DFT results

Calculations on a 2D form of ordered BiSbSe0.5S0.5Te2 with r²SCAN yield a mixing energy relative to isostructural BiSbSeTe2 and BiSbSTe2 sheets of 0.314 meV atom⁻¹.